First-principles data

Q: What does PBEsol give for cubic dimagnesium silicide (Mg2Si) in Fm-3m ((111) plane strained biaxially by +2%, remaining dimensions unchanged)?
A: The energy relative to the unstrained structure is 7.131 meV atom⁻¹ and the average in-plane normal stress (+ tensile, − compressive) is 2.591 GPa.